Computed values

r²SCAN run on MgCu3 (space group P63/mmc) finished: bulk elastic modulus = 108 GPa